| crystal | symmetry | case | measured | theory | calculated energy band gap [eV] |
|---|---|---|---|---|---|
| SiO$_2$ (110) | I-4 | d$_{slab}$ = 12.5 Å | bulk SiO2 (quartz, P3121): band gap 9.0 eV (approximate) | PBE0@PBE | 6.32 |